Within r2SCAN, trigonal IrPt₃Sb₄ (P-3m1, no. 164) (remark: with spin-orbit coupling) is found to have an energy above competing phases of 49 meV/atom.